Calculated properties

According to r²SCAN+rVV10, Ba3Al2Bi4 (C2/c) has an elastic constant (C44) of 12.1 GPa, an elastic constant (C55) of 8.8 GPa, an elastic constant (C66) of 17.7 GPa, an elastic constant (C15) of -5.1 GPa, an elastic constant (C25) of -4.8 GPa and an elastic constant (C35) of 7.2 GPa. According to r²SCAN, CsSi2BO6 (I41/acd) has a gap slope with pressure of 51.3 meV/GPa, a theoretical gap slope with log volume of -4.80 eV, a theoretical least direct gap slope with log volume of -4.80 eV and a hydrostatic bulk modulus of 93.6 GPa. According to r²SCAN+rVV10, La3Bi2Te (Immm) has a states at the Fermi level of 0.36 per eV per atom. According to r²SCAN, monoclinic YCoSn (C2/m, no. 12) has a states at the Fermi level per eV per atom of its element (Y 4d) of 0.40, a states at the Fermi level per eV per atom of its element (Co 3d) of 0.79, a states at the Fermi level per eV per atom of its element (Sn 5s) of 0.017 and a states at the Fermi level per eV per atom of its element (Sn 5p) of 0.25. According to r²SCAN, tetragonal Pd6PtGa (P4/mmm, no. 123) has a reflectance (450 nm) of 60 %, a reflectance (550 nm) of 65 %, a reflectance (633 nm) of 70 % and a reflectance (650 nm) of 71 %. At the r²SCAN + spin-orbit coupling level, WO2(SeO3) (Cc) shows a valence spin splitting of 8 meV, a conduction spin splitting of 8 meV and a conduction spin splitting coefficient α of 0.10 eV Å. At the r²SCAN level, tetragonal BaLaIr4Ge4 (P4/mmm, no. 123) shows a shear modulus of 65.1 GPa, a Young's modulus of 159 GPa, a Poisson ratio of 0.22, a density of 11.1 g/cm³, a hydrostatic bulk modulus of 83.0 GPa and a universal anisotropy index of 1.1. According to r²SCAN+rVV10, monoclinic Sr2RhSb2 (C2/m, no. 12) has a states at Fermi level with spin-orbit coupling of 0.62 per eV per atom. According to r²SCAN+U+rVV10, monoclinic NiCoCl4 (P2/m, no. 10) has a nearest neighbours (Ni–Cl) of 2.40 Å and a nearest neighbours (Co–Cl) of 2.44 Å. According to r²SCAN, Rb2W3O9(TeO3) (P31c) has a distance to the next valence band of 0.00 eV. At the r²SCAN+U level, monoclinic Sr3CoRuO6 (C2/c, no. 15) shows a mean Bader basin volume (Sr) of 16.0 Å³, a mean Bader basin volume (Co) of 11.2 Å³, a mean Bader basin volume (Ru) of 10.3 Å³ and a mean Bader basin volume (O) of 13.3 Å³. At the r²SCAN level, cubic Nb6MoIn (Pm-3, no. 200) shows a volume of 18.1 Å³ per atom. At the r²SCAN level, orthorhombic Sr5Ca2Sn3N2 (Cmmm, no. 65) shows an interband ε2 (0.5 eV) of 6.4, an interband ε2 (0.75 eV) of 4.3, an interband ε2 (1 eV) of 5.6, an interband ε2 (1.25 eV) of 6.7, an interband ε2 (1.5 eV) of 9.5 and an interband ε2 (2 eV) of 11. According to r²SCAN, SmZnPO (R-3m) has a hole mass (in the ab plane) of 0.34 m_e and a hole mass (along c) of 4.1 m_e. At the r²SCAN level, SrCaSn2 (Pmc21) shows a bulk modulus of 38 GPa. According to r²SCAN, hexagonal NaLa3SiS7 (P6_3, no. 173) has a volume of 23.0 Å³ per atom. At the r²SCAN shifted to the HSE06 gap level, monoclinic AcTc2O8Br (C2/m, no. 12) shows a refractive index at long wavelengths of 1.92, an electronic permittivity of 3.70, a refractive index at 589 nm of 2.01, a birefringence at long wavelengths of 0.051, a birefringence at 589 nm of 0.046 and a Abbe number of 13. At the r²SCAN level, Hf2VCo3 (R-3m) shows an energy of formation of -0.26 eV per atom. According to r²SCAN, monoclinic RuRhPt6 (C2/m, no. 12) has a resistivity times mean free path along worst axis of 7.85 ×10⁻¹⁶ Ω m² and a spin polarisation of current of 22 %. At the r²SCAN level, the 119Sn Mössbauer spectrum of Ra3CaSn2O6 (P-3m1) shows an isomer shift against CaSnO3 or SnO2 (Sn) of 1.79 mm/s, a quadrupole splitting (Sn) of 2.02 mm/s, a field gradient Vzz (Sn) of -24.4 ×10²¹ V/m² and a field gradient's asymmetry (Sn) of 0.00. At the r²SCAN level, triclinic GaAlBi (P-1, no. 2) shows a states at Fermi level with spin-orbit coupling of 0.43 per eV per atom. According to r²SCAN, monoclinic ZnMnAl4Se8 (C2, no. 5) has a mean spins with what they induce (Mn) of 5 μB. At the r²SCAN+U level, tetragonal Rb2KMnF6 (I4/m, no. 87) shows an energy of formation of -3.00 eV per atom. According to r²SCAN+rVV10, monoclinic Na2Al2Sb3 (P2_1/c, no. 14) has a mean Bader charge (Na) of 0.84 e, a mean Bader charge (Al) of 1.68 e and a mean Bader charge (Sb) of -1.68 e.